Simulation summary

At the r2SCANh level, tetragonal Tl2Cu7Mg16Al7Se32 [P-42m, #111] shows a volume per atom of 24.6 A^3/atom. At the r2SCAN level, perovskite SrSnO3 (010) [Pnma, #62] shows a surface energy γ of 1.42 J/m².